Simulation summary

Calculations on the band of the bend of OH bonded to Si (mixed with the antisymmetric Al-O stretch of OH bonded to Al; the lower in wavenumber of 2 such; one mode per cell) at the reacting site before the step Al-O-H* + Hf(NMe2)4 → Al-O-Hf(NMe2)3* + HNMe2 (earlier: AlMe3 monomer binds at O-H and loses Me as CH4, then H2O replaces the grafted group's Me with OH, releasing CH4 (twice)) on low-cristobalite SiO₂(101) (single-silanol coverage: 4.9 nm⁻²) (1.6 nm² supercell) with r²SCAN+rVV10 (remark: not checked against measurements; less sure, as it couples to atoms that were held) yield an infrared intensity per cell for polarization perpendicular to the surface of 25 km/mol.
With r²SCAN+rVV10, we obtain for the band of the skeletal bend at C bonded to three C and N (mixed with the rock of CH3 bonded to C; the 2nd highest in wavenumber of 3 such; one mode per cell) at the reacting site before the step O-H* + O-SiH2(NHtBu)* → (O)2SiH2* + tBuNH2 (earlier: SiH2(NHtBu)2 binds at O-H and loses NHtBu as tBuNH2) on a-InGaZnO₄ (6.9 OH/nm²) (1.2 nm² supercell) (remark: not checked against measurements; one small patch, and a learned potential made the glass) an infrared intensity per cell for polarization perpendicular to the surface of 0.0 km/mol.
With GGA-PBEsol, we obtain for the band of the antisymmetric N-H stretch of hydrogen-bonded NH2 bonded to Si (one mode per cell) at the reacting site after the step N-H* + SiMe3(NMe2) → N-SiMe3* + HNMe2 on β-Si3N4(10-10) with 4.5 NH2 and 4.5 NH per nm² (1.3 nm² cell) (remark: not checked against measurements; the product may have lower forms; rough, from few k-points) an integrated IR absorption intensity per cell, summed over both in-plane polarisations of 120 km/mol.
Calculations on the band of the rock of CH2 bonded to C and three Mo (one mode per cell) at the reacting site before the step Et* + H* → C2H6 (earlier: C2H6 dissociates at a bond to H) on clean Mo(110) (1.1 nm² supercell) with r²SCAN+rVV10 (remark: not checked against measurements) yield an infrared intensity per cell for polarization perpendicular to the surface of 0.0 km/mol.
Calculations on the band of the rock of CH3 bonded to Si (mixed with the antisymmetric Si-C stretch of CH3 bonded to Si; the 2nd highest in wavenumber of 3 such; one mode per cell) at the reacting site after the step SiMe3(NMe2) → SiMe3* + NMe2* on clean GaN(101̄0) (1.0 nm² supercell) with GGA-PBEsol (remark: not checked against measurements; the product may have lower forms) yield an infrared intensity per cell for polarization perpendicular to the surface of 0.0 km/mol.
Calculations on the band of the Si-Si stretch of SiH2 bonded to Si (one mode per cell) at the reacting site after the step Si2H6(g) → Si2H5* + H* (at the two atoms of one dimer (bare Si and bare Ge)) on clean Si(001)-2×1 (2.4 nm² cell) with r²SCAN+rVV10 (remark: not checked against measurements; the product may have lower forms) yield an infrared intensity per cell for polarization perpendicular to the surface of 1.1 km/mol.
Calculations on the band of the Ti-N stretch of N bonded to two C and Ti (one mode per cell) at the reacting site after the step Ti(NMe2)4 → Ti(NMe2)3* + NMe2* on clean Ru(0001) (1.0 nm² supercell) with GGA-PBEsol (remark: not checked against measurements; the product may have lower forms) yield an infrared intensity per cell for polarization perpendicular to the surface of 12 km/mol.
Calculations on the band of the symmetric N-C stretch of CH3 bonded to N (one mode per cell) at the reacting site after the step SiMe3(NMe2) → SiMe3* + NMe2* on W(110), with half a layer of O in threefold hollows (2×1) (1.1 nm² cell) with r²SCAN+rVV10 (remark: not checked against measurements; the product may have lower forms) yield an infrared intensity per cell for polarization perpendicular to the surface of 14 km/mol.
Calculations on the band of the symmetric N-C stretch of CH3 bonded to N (one mode per cell) at the reacting site after the step SiMe3* → SiMe2* + Me* (earlier: SiMe3(NMe2) dissociates at its bond to NMe2) on clean Ir(111) (1.0 nm² supercell) with GGA-PBEsol (remark: not checked against measurements; the product may have lower forms) yield an infrared intensity per cell for polarization perpendicular to the surface of 2.4 km/mol.
With rev-vdW-DF2, we obtain for the band of the N-H stretch of weakly hydrogen-bonded NH bonded to three Al (one mode per cell) at the reacting site before the step O-H* + HfCl4 → O-HfCl3* + HCl on AlN(10-10), with one OH on each top Al and one H on each top N (0.9 nm² cell) (remark: not checked against measurements) an infrared intensity per cell for polarization perpendicular to the surface of 18 km/mol.